Computed values

## monoclinic Sn2SrZn (P21/m), (0 1 0) face, 4.5 Å film
WC results
remark: doubtful
near-Fermi-level density of states (DOS, window half-width ≈ 0.2 eV): 0.725 states/eV per atom

## tetragonal Sc3Y4 (I4/mmm), (1 1 0) face, 12.1 Å film
GGA-PBEsol results
near-Fermi-level density of states (DOS, window half-width ≈ 0.2 eV): 2.146 states/eV per atom

## Y3Co2 (P-3m1), (0001) surface, 11.6 Å film
LDA results
near-Fermi-level density of states (DOS, window half-width ≈ 0.2 eV): 0.718 states/eV per atom

## cubic H2Ta (Fm-3m), (1 1 1) face, 10.4 Å film
HSE results
near-Fermi-level density of states (DOS, window half-width ≈ 0.2 eV): 0.389 states/eV per atom

## Mn3Sn, (10-10)-oriented film, about 9 Å thick
HSE results
near-Fermi-level density of states (DOS, window half-width ≈ 0.2 eV): 0.449 states/eV per atom
electron spin polarization in an energy window around EF: -29.67 %
largest atomic spin magnetic moment: 3.860 μB

## HfAu5 (C2/m)
HSE12s results
near-Fermi-level density of states (DOS, window half-width ≈ 0.2 eV): 0.363 states/eV per atom

## cubic MgPdZnZr (F-43m), (1 1 0) face, 9.2 Å film
r²SCAN results
near-Fermi-level density of states (DOS, window half-width ≈ 0.2 eV): 0.613 states/eV per atom

## cubic MgPdPtZr (F-43m)
GGA-PBEsol results
near-Fermi-level density of states (DOS, window half-width ≈ 0.2 eV): 0.621 states/eV per atom
mean magnitude of the group velocity on the Fermi surface: 5.398 10⁵ m/s
isotropic shear modulus μ (Hill approximation): 38.93 GPa
E_VRH: 107.5 GPa
single-crystal elastic constant C11: 177.7 GPa
single-crystal elastic constant C12: 137.0 GPa

## rhombohedral Hf3RhS6 (R-3), (11-20) face, 9.1 Å film
r²SCAN results
near-Fermi-level density of states (DOS, window half-width ≈ 0.2 eV): 0.280 states/eV per atom

## Ta8W (I4/mmm), (100) surface, 9.8 Å film
GGA-PBEsol results
near-Fermi-level density of states (DOS, window half-width ≈ 0.2 eV): 0.909 states/eV per atom

## Ba6IrO2 (C2/m), (010) surface, 6.5 Å film
r²SCAN results
near-Fermi-level density of states (DOS, window half-width ≈ 0.2 eV): 0.642 states/eV per atom

## InRh2Ta2, (001)-oriented film, about 8 Å thick (on the ordered crystal's own axes), with Nb for the outermost Ta
MS-PBEl results
near-Fermi-level density of states (DOS, window half-width ≈ 0.2 eV): 1.054 states/eV per atom

## tetragonal BaMnP2Rh (I-4m2), (1 0 0) face, 3.9 Å film
SOGGA results
near-Fermi-level density of states (DOS, window half-width ≈ 0.2 eV): 0.709 states/eV per atom
electron spin polarization in an energy window around EF: -23.72 %
largest atomic spin magnetic moment: 3.181 μB

## CuGaPd, (100)-oriented film, about 8 Å thick, with Ag for the outermost Cu
r²SCAN results
remark: doubtful
near-Fermi-level density of states (DOS, window half-width ≈ 0.2 eV): 0.438 states/eV per atom

## Pt5Ta, (110)-oriented film, about 14 Å thick ({311} on the underlying cubic axes), with Ni for the outermost Pt
GGA-PBEsol results
near-Fermi-level density of states (DOS, window half-width ≈ 0.2 eV): 0.825 states/eV per atom

## BaCoSi2, (100)-oriented film, about 10 Å thick (on the ordered crystal's own axes), with Ca for the outermost Ba
AM05 results
near-Fermi-level density of states (DOS, window half-width ≈ 0.2 eV): 0.756 states/eV per atom

## rhombohedral AsBa2Pt6Si (R-3m)
r²SCAN results
near-Fermi-level density of states (DOS, window half-width ≈ 0.2 eV): 0.385 states/eV per atom

## 1T-PdSe2 (P-3m1), (11-20) surface, 7.5 Å film
rMGGAC results
near-Fermi-level density of states (DOS, window half-width ≈ 0.2 eV): 0.439 states/eV per atom

## tetragonal CoV8 (I4/mmm), (1 1 0) face, 12.3 Å film
GAM results
near-Fermi-level density of states (DOS, window half-width ≈ 0.2 eV): 1.257 states/eV per atom

## tetragonal RuTa2 (P4/mmm)
r²SCAN results
near-Fermi-level density of states (DOS, window half-width ≈ 0.2 eV): 0.763 states/eV per atom

## purple gold (Al2Au), (3 1 1) face, 16.3 Å film
r2SCAN+SOC results
near-Fermi-level density of states (DOS, window half-width ≈ 0.2 eV): 0.374 states/eV per atom

## HfNbIn (I4mm), (110) surface, 17.5 Å film
r²SCAN results
near-Fermi-level density of states (DOS, window half-width ≈ 0.2 eV): 1.223 states/eV per atom

## orthorhombic AuGa2SnSr (Imm2)
GGA-PBEsol results
near-Fermi-level density of states (DOS, window half-width ≈ 0.2 eV): 0.312 states/eV per atom

## rhombohedral GaNi2Y (R-3m), (11-20) face, 12.3 Å film
rev-vdW-DF2 results
near-Fermi-level density of states (DOS, window half-width ≈ 0.2 eV): 0.712 states/eV per atom